DFT results

crystal  space group  method  absolute difference between majority- and minority-spin VBM energies [eV]  energy of the other spin channel's band edge above the conduction band minimum [eV]
tetragonal BaFeSi4O10  P4/nmm  r²SCAN+U  0.22  0.25